DFT results

Task: estimate the r2SCAN result for cubic Ti3RhAl2C [Fd-3m].
Answer: calculated VBM–CBM gap 0.00 eV

Task: estimate the r2SCAN+U+rVV10 result for triclinic ordered Rb0.5Li0.5CoBr4 [P-1].
Answer: effective mass of electrons 16.00 m_0

Q: What does r2SCAN+U give for FeSiO3 [P21/c]?
A: The mean Bader atomic volume of iron is 10.0 Å^3, the mean Bader atomic volume of silicon is 2.8 Å^3 and the mean Bader atomic volume of oxygen is 14.1 Å^3.

Task: estimate the r2SCAN result for orthorhombic Sr2Ni2Ir [Immm].
Answer: mean Bader atomic volume of strontium 18.9 Å^3, mean Bader atomic volume of nickel 19.0 Å^3 and mean Bader atomic volume of iridium 28.8 Å^3